Formula  Space group  Case  Functional  N(E) within ~0.2 eV of E_F [states/eV per atom]
Nb₂TaCaO₆  #8  on the lattice of BaTaNb2O6  PBEsol  0.229